Crystal  Case  Method  Remark  ΔE<sub>diss</sub>(0 K) [eV]
gas-phase dissociation Zr(OMe)4(PH3) → Zr(OMe)3(PH3) + OCH3  -  B2GP-PLYP-D3(BJ)//ωB97X-D3(BJ)  not checked against measurements  4.85
gas-phase dissociation Pt(CO)3(SMe2) → Pt(CO)2(SMe2) + CO  -  B2GP-PLYP-D3(BJ)//ωB97X-D3(BJ)  not checked against measurements  0.78
gas-phase dissociation MoCl4(thf)2 → MoCl4(thf) + THF  thf: tetrahydrofuran  PBE0-D3(BJ)//ωB97X-D3(BJ)  not checked against measurements  0.71
gas-phase Nb(propan-2-yl)F<sub>4</sub> → NbF<sub>4</sub> + propan-2-yl  -  ωB97M-V//ωB97X-D3(BJ)  not checked against measurements  2.06
the gas-phase dissociation W(C2Me2)(CO)5 → W(CO)5 + MeC≡CMe  C2Me2: 2-butyne  ωB97M-V//ωB97X-D3(BJ)  not checked against measurements  1.39
the gas-phase dissociation Fe(C2Me2)(CO)4 → Fe(CO)4 + MeC≡CMe  C2Me2: 2-butyne  B2GP-PLYP-D3(BJ)//ωB97X-D3(BJ)  not checked against measurements; the double hybrid and the other functionals disagree; a ground state's spin is unsure; spin-contaminated  2.46
the gas-phase dissociation TeMe(OSiMe3) → TeMe + OSiMe3  -  r2SCAN-D4//ωB97X-D3(BJ)  not checked against measurements  2.58
gas-phase dissociation C2F5CH=CH2 → CH2CHCF2 + CF3  parent molecule: 3,3,4,4,4-pentafluoro-1-butene  CCSD(T)//ωB97X-D3(BJ)  not checked against measurements  3.68